Calculated properties

At the r2SCAN+rVV10 level, cubic ScOs2 (space group Fd-3m, No. 227) shows a shear modulus of 44 GPa and a Young's modulus of 124 GPa.